a (110)-oriented platinum surface (space group Fm3̄m) (film 4.2 angstroms in thickness) was studied in MEAM (force field), where its surface energy equals 2.08 J/m2. Measurements on Pt (Fm-3m) find a mean surface energy of 2.28 J/m² (solid at melting point).